First-principles data

Compound & Symmetry & Method & Remark & Energy of formation [eV per atom] \\
\hline
V6Pd3Ni2Ag & #12 & HSE06 hybrid DFT & - & -0.04 \\
MnNi2Zn & #139 & WC & doubtful: it includes the strain energy of another functional's geometry & -0.18 \\
Mo3Cu & #223 & HSE06 hybrid DFT & - & 0.26 \\
NiPdIr4Si4 & #12 & BEEF-vdW & - & -0.52 \\